Relaxed structures from a DFT study of these cases:
- a 2-atom In cluster on β-Si3N4(10-10) with 4.5 NH2 and 4.5 NH per nm²
- a single In adatom on β-Si3N4(10-10) with 4.5 NH2 and 4.5 NH per nm²
- a 3-atom In cluster on β-Si3N4(10-10) with 4.5 NH2 and 4.5 NH per nm²
- a 4-atom In cluster on β-Si3N4(10-10) with 4.5 NH2 and 4.5 NH per nm²
- a 5-atom In cluster on β-Si3N4(10-10) with 4.5 NH2 and 4.5 NH per nm²
- a 6-atom In cluster on β-Si3N4(10-10) with 4.5 NH2 and 4.5 NH per nm²

They can include metastable forms and reference structures, such as a clean host or a free molecule. Learned potentials proposed many of the starting structures, and made any amorphous part.

A slab (H30In6N54Si36), relaxed in PBEsol with the first 48 atoms held:
126
Lattice="11.5584 0 0 -1.5723 11.451 0 0 0 27.6" pbc="T T F"
H 10.956 0.417 2
H 8.768 2.326 2
H 6.58 4.234 2
H 4.391 6.142 2
H 2.203 8.051 2
H 0.014 9.96 2
H 4.838 0.961 3.159
H 2.649 2.87 3.159
H 0.461 4.778 3.159
H 9.831 6.686 3.159
H 7.642 8.595 3.159
H 5.454 10.504 3.159
Si 10.872 0.317 3.477
Si 8.683 2.225 3.477
Si 6.495 4.134 3.477
Si 4.306 6.042 3.477
Si 2.118 7.951 3.477
Si -0.071 9.859 3.477
N 5.232 0.477 3.956
N 9.247 0.663 3.975
N 3.044 2.386 3.956
N 7.058 2.571 3.975
N 0.855 4.294 3.956
N 4.87 4.48 3.975
N 10.225 6.203 3.956
N 2.681 6.388 3.975
N 8.037 8.111 3.956
N 0.493 8.297 3.975
N 5.848 10.02 3.956
N 9.863 10.205 3.975
N 0.355 1.511 4.179
N 9.725 3.42 4.179
N 7.536 5.328 4.179
N 5.348 7.237 4.179
N 3.159 9.145 4.179
N 0.971 11.054 4.179
Si 1.998 1.186 4.629
Si -0.19 3.095 4.629
Si 9.18 5.004 4.629
Si 6.991 6.912 4.629
Si 4.803 8.82 4.629
Si 2.614 10.729 4.629
Si 6.138 1.516 4.997
Si 3.95 3.425 4.997
Si 1.761 5.333 4.997
Si -0.427 7.242 4.997
Si 8.943 9.15 4.997
Si 6.754 11.059 4.997
N 0.689 6.33 5.95
N 10.054 8.229 5.949
N 7.261 0.606 5.958
N 5.07 2.515 5.957
N 2.88 4.422 5.954
N 7.873 10.145 5.951
N 2.133 1.278 6.365
N -0.061 3.185 6.368
N 9.312 5.099 6.364
N 7.113 7.004 6.358
N 4.91 8.901 6.357
N 2.734 10.813 6.364
Si 3.258 0.366 7.328
Si 1.08 2.284 7.32
Si 10.453 4.208 7.322
Si 8.249 6.106 7.316
Si 6.05 8.004 7.316
Si 3.864 9.903 7.327
Si 7.386 0.731 7.692
Si 5.198 2.655 7.688
Si 3.013 4.573 7.686
Si 0.831 6.481 7.679
Si 10.198 8.376 7.673
Si 8.003 10.277 7.68
N 0.279 8.065 8.141
N 9.649 9.957 8.142
N 9.041 0.417 8.173
N 6.845 2.323 8.169
N 4.653 4.237 8.169
N 2.468 6.156 8.15
N 4.151 1.45 8.332
N 1.975 3.354 8.334
N -0.191 5.257 8.326
N 9.169 7.163 8.296
N 6.957 9.08 8.285
N 4.764 10.986 8.309
N 0.186 1.243 8.402
N 9.553 3.173 8.417
N 7.358 5.075 8.403
N 5.167 6.982 8.407
N 2.979 8.888 8.429
N 0.797 10.799 8.433
Si 10.108 1.596 8.839
Si 7.91 3.5 8.847
Si 5.719 5.41 8.882
Si 3.536 7.305 8.906
Si 1.344 9.207 8.895
Si -0.848 11.107 8.867
H 2.392 2.865 9.131
H 0.207 4.786 9.141
H 4.48 1.021 9.2
H 9.225 6.937 9.288
H 6.864 8.988 9.305
H 4.914 10.711 9.29
N 10.022 1.488 10.616
N 7.785 3.319 10.609
N 5.688 5.155 10.605
N 3.483 6.993 10.605
N 1.258 8.883 10.59
N -1.1 10.916 10.576
H 10.667 0.706 10.885
H 6.867 3.771 10.868
H 9.91 10.124 10.92
H 10.424 2.332 11.04
H 4.728 5.304 10.953
H 2.549 7.216 10.974
H 0.328 8.853 11.006
H 8.5 3.88 11.089
H 6.263 5.846 11.104
H 4.159 7.557 11.14
H 1.891 9.42 11.194
H -0.371 11.177 11.238
In 7.968 1.218 11.702
In 6.979 9.472 11.944
In 4.383 10.528 12.292
In 9.533 0.32 14.173
In 6.752 0.817 14.508
In 6.947 9.118 14.77

A slab (H30In6N54Si36), relaxed in rev-vdW-DF2 with the first 48 atoms held:
126
Lattice="11.5584 0 0 -1.5723 11.451 0 0 0 27.6" pbc="T T F"
H 10.956 0.417 2
H 8.768 2.326 2
H 6.58 4.234 2
H 4.391 6.142 2
H 2.203 8.051 2
H 0.014 9.96 2
H 4.838 0.961 3.159
H 2.649 2.87 3.159
H 0.461 4.778 3.159
H 9.831 6.686 3.159
H 7.642 8.595 3.159
H 5.454 10.504 3.159
Si 10.872 0.317 3.477
Si 8.683 2.225 3.477
Si 6.495 4.134 3.477
Si 4.306 6.042 3.477
Si 2.118 7.951 3.477
Si -0.071 9.859 3.477
N 5.232 0.477 3.956
N 9.247 0.663 3.975
N 3.044 2.386 3.956
N 7.058 2.571 3.975
N 0.855 4.294 3.956
N 4.87 4.48 3.975
N 10.225 6.203 3.956
N 2.681 6.388 3.975
N 8.037 8.111 3.956
N 0.493 8.297 3.975
N 5.848 10.02 3.956
N 9.863 10.205 3.975
N 0.355 1.511 4.179
N 9.725 3.42 4.179
N 7.536 5.328 4.179
N 5.348 7.237 4.179
N 3.159 9.145 4.179
N 0.971 11.054 4.179
Si 1.998 1.186 4.629
Si -0.19 3.095 4.629
Si 9.18 5.004 4.629
Si 6.991 6.912 4.629
Si 4.803 8.82 4.629
Si 2.614 10.729 4.629
Si 6.138 1.516 4.997
Si 3.95 3.425 4.997
Si 1.761 5.333 4.997
Si -0.427 7.242 4.997
Si 8.943 9.15 4.997
Si 6.754 11.059 4.997
N 7.262 0.606 5.963
N 5.069 2.513 5.962
N 2.877 4.418 5.958
N 0.685 6.324 5.952
N 10.054 8.227 5.952
N 7.875 10.147 5.955
N 2.128 1.275 6.368
N -0.066 3.185 6.37
N 9.305 5.101 6.369
N 7.104 7.002 6.363
N 4.902 8.899 6.362
N 2.728 10.811 6.368
Si 3.258 0.369 7.336
Si 1.08 2.287 7.327
Si 10.451 4.211 7.328
Si 8.246 6.11 7.326
Si 6.047 8.006 7.325
Si 3.862 9.906 7.337
Si 7.393 0.741 7.699
Si 5.205 2.663 7.696
Si 3.02 4.581 7.692
Si 0.839 6.49 7.681
Si 10.202 8.384 7.678
Si 8.009 10.287 7.686
N 2.478 6.169 8.149
N 0.288 8.076 8.136
N 9.049 0.427 8.188
N 6.855 2.335 8.179
N 4.662 4.249 8.176
N 9.657 9.966 8.151
N 4.16 1.454 8.328
N 1.976 3.366 8.328
N -0.195 5.275 8.318
N 9.163 7.178 8.301
N 6.961 9.087 8.289
N 4.773 10.99 8.31
N 0.194 1.255 8.425
N 9.561 3.187 8.443
N 7.363 5.09 8.433
N 5.174 6.997 8.442
N 2.986 8.904 8.464
N 0.805 10.812 8.46
Si 10.114 1.608 8.863
Si 7.916 3.511 8.871
Si 5.722 5.419 8.907
Si 3.537 7.313 8.927
Si 1.343 9.213 8.911
Si -0.843 11.117 8.885
H 2.27 2.963 9.218
H 0.055 4.91 9.236
H 4.386 1.1 9.259
H 9.104 7.05 9.311
H 6.816 9.035 9.303
H 4.863 10.757 9.306
N 10.033 1.501 10.644
N 7.802 3.314 10.634
N 5.673 5.144 10.63
N 3.456 6.972 10.623
N 1.214 8.862 10.603
N -1.095 10.92 10.598
H 10.687 0.735 10.923
H 6.888 3.736 10.915
H 9.934 10.116 10.94
H 4.715 5.258 10.983
H 2.522 7.168 10.994
H 0.277 8.776 10.99
H 10.409 2.355 11.071
H 8.516 3.868 11.122
H 6.244 5.818 11.154
H 4.127 7.508 11.188
H 1.805 9.398 11.245
H -0.357 11.168 11.256
In 7.955 1.166 11.754
In 6.987 9.367 11.978
In 4.349 10.445 12.366
In 9.584 0.269 14.256
In 6.756 0.782 14.637
In 7.015 8.994 14.851
